Formula  Case  Method  Remark  E(+/2+) - E_VBM [eV]  E(0/+) - E_VBM [eV]
an extra Y atom in organosilicate glass (SiCOH) with one methyl group to three Si  mean over cells' lowest sites  HSE06 on r2SCAN geometries  not checked against measurements; the glass is a bond-switching model  2.38  5.35